We ran r²SCAN on Co8Y2SiGe (Immm) and found that its crystal density is 7.369 g/cm3, its average nearest-neighbor distance ⟨d_NN⟩ is 2.488 Å, its a is 4.888 Å, its lattice parameter b is 7.911 Å, its unit-cell parameter c is 8.740 Å and its average distance from the Co site to the atoms in its nearest-neighbour shell is 2.576 Å.
We ran r²SCAN on Co4Ti3 (I4/mmm) and found that its crystal density is 6.793 g/cm3, its a is 2.998 Å and its average distance from the Co site to the atoms in its nearest-neighbour shell is 2.658 Å.
When GaNaCl3Br (P1) is calculated with GGA-PBEsol, the crystal density is 2.598 g/cm3, the a is 6.049 Å, the lattice parameter b is 6.072 Å, the unit-cell parameter c is 6.126 Å and the average nearest-neighbor distance at the 4-coordinate Na site is 2.893 Å.
We ran r²SCAN on VNb2ZrN4 (P2/m) (AFM, alternating (001) planes) and found that its crystal density is 7.408 g/cm3 and its average nearest-neighbor distance ⟨d_NN⟩ is 2.186 Å.
When CaSF6 (C2/m) is calculated with r²SCAN, the crystal density is 2.519 g/cm3, the average nearest-neighbor distance ⟨d_NN⟩ is 1.901 Å, the lattice parameter b is 5.817 Å, the ∠(a, c) of the conventional cell is 124.0 ° and the average nearest-neighbor distance at the 6-coordinate S site is 1.850 Å.
We ran r²SCAN on Ba3Hg4Ge2 (C2/m) and found that its crystal density is 8.057 g/cm3, its average nearest-neighbor distance ⟨d_NN⟩ is 3.034 Å, its a is 12.41 Å, its lattice parameter b is 4.835 Å, its unit-cell parameter c is 9.698 Å and its ∠(a, c) of the conventional cell is 105.7 °.
When CdIn6Sr2 (P-3m1) is calculated with r²SCAN, the crystal density is 6.441 g/cm3, the average nearest-neighbor distance ⟨d_NN⟩ is 3.111 Å, the a is 6.598 Å, the unit-cell parameter c is 6.678 Å and the average nearest-neighbor distance at the 6-coordinate Cd site is 2.986 Å.
We ran GGA-PBEsol on Li2Ga2Se3Te (C2) and found that its crystal density is 4.390 g/cm3, its average nearest-neighbor distance ⟨d_NN⟩ is 2.467 Å, its a is 12.41 Å, its lattice parameter b is 5.896 Å, its unit-cell parameter c is 6.040 Å and its ∠(a, c) of the conventional cell is 117.6 °.
When V2GaAlO8 (P-1) is calculated with r²SCAN, the crystal density is 4.771 g/cm3, the average nearest-neighbor distance ⟨d_NN⟩ is 1.798 Å, the a is 4.407 Å, the lattice parameter b is 5.423 Å, the unit-cell parameter c is 9.528 Å and the average nearest-neighbor distance at the 6-coordinate Al site is 1.914 Å.
We ran GGA-PBEsol on GaRu2ErC (Cmcm) and found that its crystal density is 9.792 g/cm3, its average nearest-neighbor distance ⟨d_NN⟩ is 2.143 Å, its a is 3.886 Å, its lattice parameter b is 10.90 Å, its unit-cell parameter c is 7.227 Å and its average nearest-neighbor distance at the 4-coordinate Er site is 2.700 Å.
We ran r²SCAN on cubic perovskite cesium lead chloride (-1% biaxial strain parallel to (001)) and found that its crystal density is 4.144 g/cm3, its average nearest-neighbor distance ⟨d_NN⟩ is 3.045 Å, its shortest Cl nearest-neighbour distance is 2.805 Å, its longest Cl bond length in the first coordination shell is 2.842 Å and its lattice strain Δd/d_0 of the (001) planes is 0.298 %. In experiments on unstrained CsPbCl3 (cubic perovskite, Pm-3m), the density is 4.168 g/cm³ (323 K, X-ray density).
When W3TaS8 (P-6m2) is calculated with r²SCAN+rVV10, the crystal density is 7.408 g/cm3, the average nearest-neighbor distance ⟨d_NN⟩ is 2.423 Å, the a is 3.213 Å, the unit-cell parameter c is 24.80 Å and the average nearest-neighbor distance at the 3-coordinate S site is 2.423 Å.